Simulation summary

DFT-PBEsol gives Pb3ZrNb2O9 (space group Cmmm, no. 65) a near-Fermi-level density of states (DOS, window half-width ≈ 0.4 eV) of 0.318 states/eV per atom.
MACE-MPA-0 (machine-learned potential) predicts that WRuIrCo (space group Pmmm, no. 47) (uniaxial strain ∥ [100]: -0.75%) has a volume per atom of 13.6 Å3/atom.
DFT-PBE predicts that Mn2AlSb (space group P2_1, no. 4) (uniaxial strain ∥ [001]: -1%) has a net magnetization of 1.04 μB/atom.
rev-vdW-DF2 predicts that CuGe2SnTe5 (space group P3m1, no. 156) has a crystallographic density Dx of 6.638 g/cm^3, a mean nearest-neighbor separation of 2.857 Å, a lattice constant a of 4.150 Å, a cell length c of 16.20 Å and an average of the 3 shortest interatomic distances from the Cu site of 2.706 Å.
rev-vdW-DF2 predicts that In2B3P5 (space group Fmm2, no. 42) (at p = 0.5 GPa) has a lattice constant a of 6.687 Å, a unit-cell parameter b of 17.96 Å, a cell length c of 6.272 Å, a crystallographic density Dx of 3.677 g/cm^3, a mean nearest-neighbor separation of 1.982 Å and an average distance from the P site to the atoms in its nearest-neighbour shell of 1.900 Å.
DFT (LDA) predicts that a two-dimensional crystal of InNbS3 (biaxial in-plane strain ε = +0.75%) has an elastic strain energy of 0.694 meV/atom and a mean normal membrane stress (tension positive) of 0.825 N/m.
DFT-PBE predicts that chalcopyrite CuGaS2 (space group I-42d) (started as I-42d) has a formation energy of -0.58 eV per atom.
DFT-PBE gives ZrTi3NbN5 (space group I4mm, no. 107) (+3% biaxial strain in (001), no Poisson relaxation) a near-Fermi-level density of states (DOS, window half-width ≈ 0.2 eV) of 0.482 states/eV per atom, an elastic strain energy of 36.21 meV/atom and an average in-plane normal stress (+ tensile, − compressive) of 17.07 GPa.